Simulation summary

## magnesium aluminium oxide spinel, substitutional C on the Al site
r2SCAN results
Q_Bader(C), q = +1: 2.35 e
Q_Bader(C), q = 0: 1.63 e
Q_Bader(C), q = -1: 1.02 e

## wurtzite beryllium monoxide, substitutional C on the O site
r2SCAN results
remark: this charge state isn't settled
Q_Bader(C), q = +6: 2.05 e
Q_Bader(C), q = +4: 1.00 e
Q_Bader(C), q = +3: 0.41 e
Q_Bader(C), q = +1: -1.03 e
Q_Bader(C), q = 0: -1.74 e
Q_Bader(C), q = -1: -2.48 e

## cassiterite (tin(IV) oxide), C interstitial defect
r2SCAN results
Q_Bader(C), q = +4: 2.31 e
Q_Bader(C), q = +2: 1.24 e

## monoclinic diarsenic triselenide (C2/m, #12), substitutional C on the As site, Wyckoff letter i, multiplicity 4, bonded to 3 Se, mean bond length 2.47 Å
r²SCAN+rVV10 results
Q_Bader(C), q = +1: -0.64 e
Q_Bader(C), q = -1: -0.66 e

## tungstenite (tungsten(IV) sulfide) (P63/mmc, #194), C interstitial defect
r²SCAN+rVV10 results
Q_Bader(C), q = -1: -1.14 e
Q_Bader(C), q = -2: -1.13 e

## C_O substitution in the TiN(001)/amorphous HfO2/TiN(001) sandwich containing 5.2 extra O per nm², interface 1, electrode-side interfacial plane, coordination 1 Hf + 1 Ti, 8.6×10^13 cm^-2
HSE06 results
remark: one site in one model; the defect moves or rebonds away from this site
Q_Bader(C): -0.86 e

## monoclinic YAl3N4 (Cm, #8), substitutional C on the Al site, ordered compound, not a random alloy, Wyckoff site 2a, 4 × N at d_avg = 1.96 Å
r2SCAN results
Q_Bader(C), q = +1: 1.36 e
Q_Bader(C), q = -1: 0.54 e

## bare GaN(10-10), neutral C atom on N's site, surface cell area 1.32 nm²
r²SCAN+rVV10 results
Bader charge of the C atom (in the top atomic layer): -1.26 e
Bader charge of the C atom (in the second atomic layer): -1.52 e
Bader charge of the C atom (in the third atomic layer): -1.49 e
Bader charge of the C atom (in the fourth atomic layer): -1.50 e
Bader charge of the C atom (in the sixth atomic layer): -1.50 e

## zinc monoxide, C interstitial defect
r2SCAN results
Q_Bader(C), q = +4: 2.28 e
Q_Bader(C), q = +2: 1.25 e
Q_Bader(C), q = +1: 0.56 e

## WO3 (P21/c), C on W's site
r2SCAN results
Q_Bader(C), q = +2: 2.45 e
Q_Bader(C), q = -2: 2.37 e

## tetragonal lead(II) titanate, substitutional C on the O site, Wyckoff position 2c, coordinated by 2 Ti at an average distance of 1.97 Å
r2SCAN results
Q_Bader(C), q = +4: 1.15 e
Q_Bader(C), q = -2: -1.57 e

## diamond-cubic Ge (Fd-3m), interstitial C
r2SCAN results
Q_Bader(C), q = +1: -1.30 e
Q_Bader(C), q = 0: -1.42 e
Q_Bader(C), q = -1: -1.31 e